Calculated properties

| formula | space group | system | theory | result |
|---|---|---|---|---|
| ordered Zr0.5Ti0.5Si2 | F222 | -2.4% uniaxial strain along [100] | DFT (PBE) | DOS within ~0.2 eV of EF 0.359 states/eV per atom; E(ε) − E(0) 8.054 meV atom⁻¹; tension-positive uniaxial stress -6.919 GPa |
| NbSiC2 | P3m1 | -1% biaxial strain in the (0001) plane | DFT (r2SCAN) | DOS within ~0.2 eV of EF 0.357 states/eV per atom; E(ε) − E(0) 3.115 meV atom⁻¹; avg. in-plane stress (+ = tension) -3.895 GPa |